DFT results

Co4La2GeSi3 (P4mm); DFT-r2SCAN; slope of ln(magnetic moment) vs. ln(volume) 2.98; bulk modulus 106 GPa